First-principles data

r2SCAN+rVV10 gives Lu2AsTe in R-3m a net moment of 0.0 μB/atom.
r2SCAN gives IrNaO2 in R-3m a net moment of 0.0 μB/atom.
HSE06 gives Ag2Pd6S in Fm-3m a net moment of 0.0 μB/atom.
HSE06 gives Zn2SrO3 in Immm a net moment of 0.0 μB/atom.
r2SCAN+rVV10 predicts that Mg3Hg12TiS16 in I-43m (remark: the magnetic order is undecided) has a net moment of 0.1 μB/atom.
r2SCAN gives TbReB4 in Pbam (remark: 4f moments left out) a net moment of 0.0 μB/atom.
r2SCAN gives ZrMoC2 in R-3m a net moment of 0.0 μB/atom.
PBEsol predicts that Ti3CuO in Cmcm has a net moment of 0.0 μB/atom.
r2SCAN gives MnHfSb2 in P-3m1 a net moment of 1.1 μB/atom.
r2SCAN predicts that Ru3Al2B2 in Cmmm has a net moment of 0.0 μB/atom.
r2SCAN+rVV10 predicts that BiLaSr in I4/mmm (remark: the magnetic order is undecided) has a net moment of 0.2 μB/atom.
r2SCANh predicts that olivine-type SnMg2Se4 has a net moment of 0.0 μB/atom.
r2SCAN gives W5CrY36O72 in P-1 a net moment of 0.0 μB/atom.
r2SCAN gives Th2C2S in C2/c a net moment of 0.0 μB/atom.
r2SCAN gives CrGe15Te8Se8 in P1 a net moment of 0.1 μB/atom.
MS2 predicts that Zr63Na in Im-3m has a net moment of 0.0 μB/atom.
r2SCAN+rVV10 gives scheelite-type erbium vanadate (remark: 4f moments left out) a net moment of 0.0 μB/atom.
r2SCAN predicts that scandium dodecaboride in Fm-3m has a net moment of 0.0 μB/atom.
r2SCAN+rVV10 gives GaAg2Se3 in Cc a net moment of 0.0 μB/atom.
LDA gives Pt2Ca2Ge in C2/c a net moment of 0.0 μB/atom.
r2SCAN gives C3A in P2_1 a net moment of 0.0 μB/atom.
r2SCAN+rVV10 gives Sn16In31ZrS16 in P2 (remark: the magnetic order is undecided) a net moment of 0.0 μB/atom.
r2SCAN gives Cu2CaGe2 in I4/mmm a net moment of 0.0 μB/atom.
r2SCAN predicts that MgLuKSe3 in Cmcm has a net moment of 0.0 μB/atom.